DFT results

| Compound | Space group | Case | Theory | Remark | Result |
|---|---|---|---|---|---|
| YPd | Cmcm | cell parameters taken from YNi | HSE06 | doubtful: it relaxed to a cell whose proportions differ from the given one's by over 8% | lowest optical phonon at the zone centre (negative if imaginary) 98.17 cm⁻¹ |
| Te | P3<sub>1</sub>21 | - | vdW-DF3-opt1 | doubtful: it relaxed to a cell whose proportions differ from the given one's by over 8% | lowest optical phonon at the zone centre (negative if imaginary) 80.68 cm⁻¹ |
| MgHg<sub>2</sub>ZnS<sub>4</sub> | I-42m | - | r²SCAN | - | lowest optical phonon at the zone centre (negative if imaginary) 34.35 cm⁻¹ |
| GaAl<sub>2</sub>As<sub>3</sub> | I-4m2 | - | PBEsol | - | lowest optical phonon at the zone centre (negative if imaginary) 78.05 cm⁻¹; mean lattice thermal conductivity at 300 K 37.71 W/(m K); lattice thermal conductivity across the c axis at 300 K 40.91 W/(m K); mean lattice thermal conductivity at 300 K with a single isotope of each element 38.07 W/(m K) |
| NbCoPb | F-43m | - | LDA | - | lowest optical phonon at the zone centre (negative if imaginary) 184.6 cm⁻¹; birefringence (extraordinary less ordinary index) 0.000 |
| Sr2Cd2SiGe | P4mm | - | MACE-MPA-0 (machine-learned potential) | - | lowest optical phonon at the zone centre (negative if imaginary) 79.32 cm⁻¹ |
| orthorhombic PtGe | - | +0.75% biaxial strain parallel to (100) | r²SCAN | - | lowest optical phonon at the zone centre (negative if imaginary) 35.89 cm⁻¹ |
| SnHf<sub>2</sub>S<sub>2</sub>Se<sub>4</sub> | C2 | - | r²SCAN+D3(BJ) | - | lowest optical phonon at the zone centre (negative if imaginary) 46.70 cm⁻¹ |